With MS1, we obtain for a substitutional I impurity at the Te site in Sb2Se2Te (R3m) (substituted fraction x = 1/7) a calculated largest eigenvalue gap in the neighborhood of the Fermi level of 0.497 eV and a calculated ε(lowest unoccupied) − ε(highest occupied) of 0.000 eV.
Calculations on a substitutional Te impurity at the Sb site in Ca4Sb2S (I-42d) (substituted fraction x = 1/8) with sX-LDA yield a calculated largest eigenvalue gap in the neighborhood of the Fermi level of 0.705 eV, a calculated ε(lowest unoccupied) − ε(highest occupied) of 0.134 eV, a cell spin magnetic moment of 1 μ_B and a maximum local spin moment of 0.046 μ_B.
With BEEF-vdW, we obtain for a neutral H interstitial in CdAs2 (P4_12_12) (24 atoms per supercell) a calculated largest eigenvalue gap in the neighborhood of the Fermi level of 0.524 eV and a calculated ε(lowest unoccupied) − ε(highest occupied) of 0.000 eV. As measured, undoped CdAs2 (tetragonal, I4122) has a band gap of 1.0 eV.
Calculations on a neutral S-site vacancy (site 2 of 2) in Al2S2ClBr (Cm) (36 atoms per supercell) with rVV10 yield a calculated largest eigenvalue gap in the neighborhood of the Fermi level of 2.271 eV and a calculated ε(lowest unoccupied) − ε(highest occupied) of 2.271 eV.
Calculations on ZnNiY2O6 (R-3) with DD-RSH-CAM yield a calculated largest eigenvalue gap in the neighborhood of the Fermi level of 3.432 eV and a calculated ε(lowest unoccupied) − ε(highest occupied) of 3.432 eV.
With HISS, we obtain for a neutral Cl-site vacancy in CaRbCl3 (R3c) (30 atoms per supercell) a calculated largest eigenvalue gap in the neighborhood of the Fermi level of 4.917 eV, a calculated ε(lowest unoccupied) − ε(highest occupied) of 1.029 eV, a cell spin magnetic moment of 1 μ_B and a maximum local spin moment of 0.054 μ_B.
With DSH, we obtain for a substitutional Ge impurity at the O site (site 1 of 3) in Ta2O5 (Pmmn) (5% Ge-doped) (remark: doubtful) a calculated largest eigenvalue gap in the neighborhood of the Fermi level of 1.866 eV. Experimentally, undoped Ta2O5 (phase not stated) has a band gap of 3.9 eV.
With vdW-DF-cx, we obtain for a substitutional N impurity at the Se site (3-fold site) in Mo3Se4 (R-3) (substituted fraction x = 1/16) a calculated largest eigenvalue gap in the neighborhood of the Fermi level of 0.674 eV and a calculated ε(lowest unoccupied) − ε(highest occupied) of 0.000 eV. As measured, undoped Mo3Se4 (Chevrel phase, R-3) has a band gap of 0 eV (a metal, no gap).
With DFT (LDA), we obtain for O substituting for F in LiF (I4/mmm) (under -1.6% of biaxial strain in the (001) plane, 25% O) a calculated largest eigenvalue gap in the neighborhood of the Fermi level of 7.475 eV and a calculated ε(lowest unoccupied) − ε(highest occupied) of 0.000 eV. Measurements on undoped LiF (rock salt, Fm-3m) find a band gap of 13.7 eV (mostly low-temperature values).
With DFT (LDA), we obtain for a neutral O-site vacancy (site 1 of 2) in ZnMgO2 (Pmc2_1) (32 atoms per supercell) a calculated largest eigenvalue gap in the neighborhood of the Fermi level of 2.197 eV and a calculated ε(lowest unoccupied) − ε(highest occupied) of 2.197 eV. Experiment gives Mg0.5Zn0.5O (alloy) a band gap of 4.5 eV (film).
Calculations on a substitutional P impurity at the Si site (site 2 of 2) in AuSiAs (P1) (substituted fraction x = 1/12) with DFT-r2SCAN yield a calculated largest eigenvalue gap in the neighborhood of the Fermi level of 0.484 eV and a calculated ε(lowest unoccupied) − ε(highest occupied) of 0.000 eV.
With DFT-HSE06, we obtain for CsAgCdTe2 (I-4m2) a calculated largest eigenvalue gap in the neighborhood of the Fermi level of 1.806 eV and a calculated ε(lowest unoccupied) − ε(highest occupied) of 1.806 eV.